Computed values

Q: What does GFN1-xTB (tight binding) give for orthorhombic AlGa2In2P5 in Imm2, no. 44?
A: The mixing energy relative to Ga4AlP5 and In4AlP5 in the Imm2 structure is -95.11 meV per atom.